Task: estimate the r2SCAN+rVV10 result for Co substituting for Cu in Cu2NiAsS4 (I-42m) (1 in 8).
Answer: ΔE_sub 0.27 eV

Q: What does optB88-vdW give for lanthanum replacing hafnium (site 2 of 2) in hafnium tantalum tin sulfide (Hf₂TaSnS₈) (P3m1) (1 in 8) (remark: doubtful: it includes the strain energy of another functional's geometry)?
A: The ΔE_sub is 1.82 eV.

Q: What does r2SCAN meta-GGA give for aluminum replacing tantalum in wolframite-type GaTaO₄ (P2/c) (1 in 4) (remark: doubtful)?
A: The ΔE_sub is 5.15 eV.

Q: What does TM give for zirconium replacing calcium in CaRhAl₅ intermetallic (P4/mmm) (1 in 4) (remark: doubtful: it includes the strain energy of another functional's geometry)?
A: The ΔE_sub is -1.68 eV.

Q: What does HSE06 hybrid DFT give for antimony replacing tin (site 3 of 5) in Si1 Sn1 (C2) (1 in 15) (remark: doubtful: it includes the strain energy of another functional's geometry)?
A: The ΔE_sub is 0.65 eV.

Q: What does mBEEF give for Li substituting for Au in YAuSi (P31m) (1 in 9) (remark: doubtful: it includes the strain energy of another functional's geometry)?
A: The ΔE_sub is 0.24 eV.

Task: estimate the HSE06 hybrid DFT result for P substituting for C (site 2 of 4) in Hf5Ti2C7 (P-1) (1 in 14).
Answer: ΔE_sub 0.72 eV

Task: estimate the DFT (PBEsol) result for titanium replacing indium (6-fold site) in Pd₂In₃ intermetallic (P3̄m1) (1 in 18).
Answer: ΔE_sub 0.43 eV